- WZr₃N₆ (Ia3̄): r2SCAN+rVV10 magnetic moment per atom 0.00 Bohr magnetons per atom
- Ca2HgZnS4 (I-42m): DFT-HSE06 calculated bandgap energy 2.56 eV
- TiNiTeO₆ (P4₂nm), temperature: 300: r2SCAN+U (remark: without scattering by spins) largest eigenvalue of κ_lat (r2SCAN+U, phonon BTE, T = 300 K) 15.73 W m⁻¹ K⁻¹, κl,avg (300 K, isotopically pure, BTE, r²SCAN+U) 15.93 W m⁻¹ K⁻¹, lattice thermal conductivity along the a axis at 300 K from the Boltzmann transport equation with r2SCAN+U 15.73 W m⁻¹ K⁻¹, lattice thermal conductivity along the b axis at 300 K (BTE, r2SCAN+U) 15.73 W m⁻¹ K⁻¹, c-axis lattice thermal conductivity at 300 K from the Boltzmann transport equation with r2SCAN+U 15.59 W m⁻¹ K⁻¹
- LaHBr₂ (P6₃/mmc): r2SCAN+rVV10 lattice thermal conductivity along the a axis at 300 K from the Boltzmann transport equation with r2SCAN 8.90 W m⁻¹ K⁻¹, component of the lattice thermal conductivity tensor along b at 300 K (DFT-r2SCAN, BTE) 8.90 W m⁻¹ K⁻¹, lattice thermal conductivity along the c axis at 300 K (BTE, r2SCAN) 1.22 W m⁻¹ K⁻¹, κ-weighted median phonon MFP (r2SCAN, BTE, 300 K) 39.8 nm, average LTC at 300 K excluding isotope scattering, from r2SCAN Boltzmann transport calculations 6.45 W m⁻¹ K⁻¹, 4ph scattering rate Γ_4ph normalised by the total rate for heat-carrying modes at 300 K (BTE with r2SCAN force constants) 10.8 %
- AlInAu (F4̄3m): DFT-r2SCAN mass per unit volume 9.00 g/cc, energy relative to the most stable decomposition products 88 meV atom⁻¹, energy of cohesion 3.45 eV atom⁻¹, electronic density of states at the Fermi level N(EF) 0.28 per eV per atom
- BiPd2Te3 (P3m1): HSE06, intrinsic part, bands filled at 300 K spin Hall conductivity (HSE06) 281 ħ/e S/cm, SHC for spin along the spin-current direction (HSE06) 102 ħ/e S/cm
- Bi₂O₅Te (Aem2): DFT-r2SCAN r2SCAN high-frequency relative permittivity 5.10
- Y6P5 (C2/m): phonons alone in r2SCAN, at 300 K electron MFP at 300 K (r²SCAN, incl. SOC correction if any) 17.3 nm, resistivity due to phonon scattering at 300 K, calculated with the r2SCAN functional and any correction for spin-orbit interaction 23.36 μΩ·cm